PBEsol run on V₃SSe₂Te₃, isolated sheet (remark: doubtful) finished: work function = 5.08 eV
PBEsol run on SnTi₃Se₈, isolated sheet, +1% in-plane biaxial strain finished: work function = 5.33 eV
PBEsol run on TiVS4, sheet finished: work function = 5.73 eV
PBE run on WVS₂Se₂, isolated sheet, same cell size and shape as NbWS₂Se₂ (remark: doubtful) finished: work function = 5.81 eV
PBEsol run on MnCrO4, sheet finished: work function = 7.03 eV
PBEsol run on WTe₂, isolated sheet, εyy = +3%, other strain components zero, y in-plane and ⊥ shortest lattice vector finished: work function = 4.44 eV
r2SCAN run on SnMoS₄, isolated sheet finished: work function = 5.85 eV
LDA run on Sn₂Ti₂S₇Se, isolated sheet, uniaxially strained by +3.2% along a shortest lattice vector (remark: doubtful) finished: work function = 6.27 eV
PBEsol run on Fe₂STe, isolated sheet, in-plane uniaxial ε = +1.2%, ⊥ shortest lattice translation (remark: doubtful) finished: work function = 4.33 eV
BLYP run on TaS2, sheet, +1.6% biaxial strain in its plane finished: work function = 4.90 eV
PW91 run on V2SSe3, sheet, on the lattice of W2SSe3 (remark: doubtful) finished: work function = 5.47 eV
r2SCAN run on HfSrTe₆, isolated sheet, +2% in-plane biaxial strain (remark: doubtful) finished: work function = 5.35 eV
PBE run on C, isolated sheet, εyy = +2%, other strain components zero, y in-plane and ⊥ shortest lattice vector finished: work function = 4.50 eV
LDA run on Ti₂S₃Se, isolated sheet, same cell size and shape as Mo₂S₃Se (remark: doubtful) finished: work function = 5.94 eV
PBEsol run on VCrCl6, sheet finished: work function = 5.79 eV
HSEsol run on Ti₂SSe₃, isolated sheet (remark: doubtful: this k-mesh is coarse for a metal) finished: work function = 5.40 eV